First-principles data

Within r²SCAN0, AlInPSb (space group Pmm2, no. 25) (ε_biax = -3% in the (001) plane) is found to have a calculated lowest direct bandgap of 1.695 eV. Within HSE06, Mg4SSe2Te (space group C2/m, no. 12) is found to have a calculated bandgap energy of 1.8 eV. GeSe8SiSn2 (space group P-1, no. 2) was studied in r²SCAN+D3(BJ), where its enthalpy of formation equals -0.3 eV/atom. Ti4SiC2As (space group P-6m2) was studied in PBEsol, where its enthalpy of formation equals -0.9 eV/atom. Mg3SeTe3Zn (space group Pm, no. 6) was studied in BEEF-vdW, where its enthalpy of formation equals -0.9 eV/atom. AgCdKSSe (space group P-1, no. 2) was studied in r2SCAN, where its direction-averaged optical dielectric constant equals 4.689 and its direction-averaged n(0) equals 2.166. S5SeSn3 (space group P3m1, no. 156) was studied in r²SCAN+D3(BJ), where its enthalpy of formation equals -0.3 eV/atom. Within PBEsol, ClLaLiN (space group R3m, no. 160) is found to have a stiffness matrix element C33 of 70.72 GPa, a stiffness matrix element C44 of 7.88 GPa, a ν (Hill average) of 0.361, an isotropic aggregate V_P of 4.033 km/s, an isotropic aggregate V_S of 1.880 km/s and an elastic Debye temperature θ_D of 234.1 K.